DFT results

When H2 adsorbed on a full inhibitor layer of acetic acid (bound by AcOH + NH2* → C2H3O2* + NH3; 4.3 per nm²) on amorphous Si3N4 with 4.3 NH2 and 4.3 NH per nm² (1.16 nm² cell) is calculated with optB88-vdW//r2SCAN+rVV10 (remark: r2SCAN+rVV10 missed its lab check on layers' densities and losses; one patch of a glass that a learned potential made; the slab has a lower form), the non-dissociative adsorption energy (negative if bound) is -0.13 eV.

We ran rev-vdW-DF2//r2SCAN+rVV10 on bis(ethylbenzene)molybdenum adsorbed on a full inhibitor layer of acetylacetone (enol) (bound by Hacac → C5H7O2* + ½ H2; 2.7 per nm²) on W(110) (clean surface) (1.48 nm² cell) (remark: not checked against measurements) and found that its non-dissociative adsorption energy (negative if bound) is -0.65 eV.

When trimethylaluminium adsorbed on a full inhibitor layer of (dimethylamino)trimethylsilane (bound by SiMe3(NMe2) → SiC5H14N* + ½ H2; 1.9 per nm²) on Ru(0001) (clean surface) (1.57 nm² cell) is calculated with r2SCAN+rVV10 (remark: not checked against measurements; the inhibitors move aside, over an unknown barrier), the non-dissociative adsorption energy (negative if bound) is -0.77 eV.

We ran optB88-vdW//r2SCAN+rVV10 on HfCl4 adsorbed on a full inhibitor layer of CF3COOH (bound by CF3COOH + OH* → C2O2F3* + H2O; 3.4 per nm²) on a-SiO₂ (4.1 OH/nm²) (1.45 nm² cell) (remark: not checked against measurements; one patch of a glass that a learned potential made; the slab has a lower form) and found that its non-dissociative adsorption energy (negative if bound) is -0.77 eV.

We ran r2SCAN+rVV10 on (benzene)(1,3-cyclohexadiene)ruthenium adsorbed on a full inhibitor layer of aniline (bound by aniline → C6H6N* + ½ H2; 4.5 per nm²) on bare TiN(100) (1.78 nm² cell) (remark: not checked against measurements) and found that its non-dissociative adsorption energy (negative if bound) is -0.58 eV.

When tricarbonyl(trimethylenemethane)ruthenium adsorbed on a full inhibitor layer of acetic acid (bound by AcOH + OH* → C2H3O2* + H2O; 4.1 per nm²) on a-TiO₂ (4.1 OH/nm²) (1.46 nm² cell) is calculated with optB88-vdW//r2SCAN+rVV10 (remark: not checked against measurements; one patch of a glass that a learned potential made), the non-dissociative adsorption energy (negative if bound) is -0.98 eV.

We ran r2SCAN+rVV10 on butanal adsorbed on a-Al₂O₃ (7.2 OH/nm²) (1.11 nm² cell) (remark: not checked against measurements; includes a surface proton's move; one patch of a glass that a learned potential made; the slab has a lower form) and found that its non-dissociative adsorption energy (negative if bound) is -1.20 eV.

When MoCl5 adsorbed on a full inhibitor layer of ethanol (bound by EtOH → C2H5O* + ½ H2; 5.9 per nm²), less one molecule per cell, on Mo(110) (clean surface) (1.54 nm² cell) is calculated with rev-vdW-DF2//r2SCAN+rVV10 (remark: not checked against measurements; the inhibitors move aside, over an unknown barrier; the reference layer relaxed to a lower form), the non-dissociative adsorption energy (negative if bound) is -4.86 eV.